Sb on Ta's site in TaC [Fm-3m] was studied in PBEsol on r2SCAN geometries (remark: not checked against measurements), where its dissolution energy of Sb with elemental bulk Sb and Ta as reference states equals 6.23 eV.
A selenium–tellurium defect pair (SeSi–TeSi) in silicon (charge +2, atom: Se with 3 Si at 2.40 Å, part of the defect) was studied in HSE06 ΔSCF on r2SCAN geometries (remark: such values missed their lab check, which had only other elements; one k-point can split like atoms by about 0.3 eV; less sure, as charge may have moved towards the hole), where its Se 3d core-level binding energy shift relative to substitutional Se on the Si site in charge state 0 equals 0.37 eV.
Within r2SCAN+rVV10, monoclinic (P21/c) ZrO2 (clamped to the polar phase's (011) plane at 0% biaxial strain, in its own lowest orientation) (remark: not checked against measurements) is found to have a relative energy with respect to the ferroelectric Pca2_1 film of 65.3 meV per formula unit.
Ga on the Si sublattice at the C-terminated core of the Frank partial dislocation of vacancy character in hexagonal silicon carbide [P63mc, no. 186] (4H polytype, b = 1/4[0001], u = ⟨11-20⟩, stacking-fault plane (0001), lowest-energy core model found, linear defect density 1 per 12.3 Å) was studied in DFT-r2SCAN, where its distance between Ga and its closest neighboring atom at the core, charge -1 equals 1.98 angstrom, its q_Löwdin(Ga) at the dislocation core, defect charge q = -1 equals 0.49 e, its distance r from the core center, most stable site, charge state -1 equals 2.5 angstrom and its excess Voronoi cell volume in the defect-free core at its preferred segregation site (charge state -1) equals 10.4 %.
Within DFT-r2SCAN, antimony replacing ruthenium (SbRu) in cubic TiRu [Pm-3m, no. 221] (remark: not checked against measurements) is found to have a dissolution energy of Sb with elemental bulk Sb and Ru as reference states of 2.42 eV.
Within DFT-r2SCAN, an O atom (bonded to 1 In and 3 Ga; to 1 In and 2 Ga without the defect; 3.06 Å from the defect) at an O vacancy (charge +2; the missing O was bonded to 3 Ga; nearest metals Ga at 1.9 Å, Ga at 2.2 Å, Ga at 2.8 Å, Ga at 3.0 Å and Ga at 3.3 Å) in a-In-Ga-O (cation ratio In:Ga = 1:5) (remark: not checked against measurements; a learned potential made the glass; includes a lasting rearrangement of the glass; without the cell's charged background, about 0.2 eV higher per unit of positive charge; with the core hole its sign may differ) is found to have an initial-state chemical shift of the O 1s binding energy from its mean in the defect-free film of -0.30 eV and an initial-state contribution to the O 1s binding energy shift, referenced to the same atom with no defect present of -0.38 eV.
Within DFT-HSE06, Co on As's site in alpha-As2Te3 [C2/m] (on the 4i site with 6 Te neighbours at a mean 2.88 Å) (remark: this method missed its lab check) is found to have a most positive stable charge state of 0.00 e and a q_min (lowest stable charge state) of -1 e.
Within ωB97X-D3(BJ), SiH2(CH3)2 + BH3 → SiH3CH3 + BH2CH3 (gas-phase ligand exchange) is found to have a molar activation entropy from infinitely separated reactants along the singlet reaction path at 1 bar and 298 K of -147.5 J/(mol K) and a zero-point energy of the singlet transition state relative to the separated reactants of 17.0 kJ/mol.
Iron replacing germanium (FeGe) in rutile germanium dioxide [P42/mnm, no. 136] (charge 0, spin 1, about D2h symmetry, nucleus: O with 3 Ge at 1.88 to 1.91 Å, 3.93 Å from the atom with the most spin, mean of 8 alike) was studied in r2SCAN on HSE06 geometries (remark: in a test radical the isotropic part was over 25% off the all-electron value), where its ¹⁷O Fermi contact term equals -0.50 MHz and its anisotropic ¹⁷O hyperfine coupling constant b (A∥ = a + 2b) equals -0.39 MHz.
Within HSE06-D3(BJ)//r2SCAN+rVV10 with a CCSD(T) cluster correction, the reaction O-H* + SiHMe(OEt)2 → O-SiHMe(OEt)* + EtOH (first ligand exchange) on α-cristobalite SiO2(101) slab with 4.9 single Si–OH groups per square nanometer of surface (in-plane supercell area of 1.63 nm²) (remark: not checked against measurements) is found to have an initial-state adsorption energy ΔE_ads (negative if energetically favourable) of -1.07 eV, an overall reaction energy ΔE (isolated reactants → isolated products) of -0.68 eV, an energy of the adsorbed products relative to the separated reactants, prior to desorption of -1.11 eV and a desorption energy of the gas-phase product of 0.43 eV.
A germanium–magnesium defect pair (GeAl–MgAl) in aluminum nitride (charge -1, spin 1/2, about C1 symmetry, nucleus: Mg with 4 N at 2.02 to 2.06 Å, part of the defect, 3.24 Å from the atom with the most spin) was studied in DD-PBE0 on HSE06 geometries (remark: this charge is never the stable one; the isotropic part lacks core polarization), where its ²⁵Mg Fermi contact term a_iso equals 0.00 MHz and its ²⁵Mg axial hyperfine parameter b (A∥ = a + 2b) equals -0.06 MHz.
An O atom (bonded to 1 In and 3 Ga; 3.03 Å from the defect) at an O vacancy with one H 2.1 Å away (charge -1; as H on metal; the missing O was bonded to 2 Ga and 1 Zn; the metals nearest to the vacant site are Ga at 1.6 Å, Zn at 1.9 Å, Ga at 1.9 Å, Ga at 2.7 Å and Zn at 3.4 Å) in amorphous mixed oxide of indium, gallium and zinc in the atomic proportions 2:1:1 was studied in DFT-r2SCAN (remark: such values missed their lab check; a learned potential made the glass; it may ionize in a larger cell; metals trap two of the electrons, and in HSE06 such forms are almost never as stable as charge +1), where its C_Q (e²qQ/h) of ¹⁷O equals -1.73 MHz and its quadrupole asymmetry parameter η equals 0.73.
Within r2SCAN+rVV10, the ligand transfer O* + BBr3 → O-BBr2* + Br*, which hands Br to a top Mg atom (originally bonded to 5 O) on MgO (100) surface, no adsorbates (surface area of 1.41 nm² per cell) (remark: the ligand ends on another atom) is found to have a Br···Mg distance in the product between the atoms meant to bond of 4.08 angstrom and a d(B–O) of the new bond in the product of 1.34 angstrom.
Within rev-vdW-DF2//r2SCAN+rVV10, the reaction HfCl2* + F* + SiCl4(g) → HfCl3* + SiFCl3(g) at a top Hf atom (originally bonded to 6 F; already out on the surface, 6.3 Å from its lattice site) on fluorinated monoclinic HfO2(-111) surface at a F coverage of 18.3 nm⁻² (1.31 nm² cell of a rebuilt version of the surface) (remark: not checked against measurements; the surface has many rebuilt forms, and lower ones may exist; the surface is metastable, as it has a lower form) is found to have a reaction energy of the ligand's uptake of -0.21 eV.
vacant O site in amorphous In–Ti oxide (In:Ti = 5:1) was studied in DD-PBE0 (remark: a learned potential made the glass; not checked against measurements; single trapped electrons weren't searched, and may be lower in hybrids; leaves out sites that trap nothing; some of its traps are shallow in r2SCAN, and may ionise in a larger cell), where its σ of ε(+2/0) over sites equals 0.35 eV, its transition energy E(+2/0), standard deviation over sites, after any downhill jump in each charge state equals 0.32 eV and its SD over sites of the +2/0 charge transition level, without a site change between charge states equals 0.41 eV.
P bound to the Nb vacancy in tetragonal niobium trialuminide [I4/mmm, no. 139] (P adjacent to 8 Al) was studied in DFT-r2SCAN (remark: rough, from a coarse k-mesh), where its Ω_rel equals 5.5 Å3.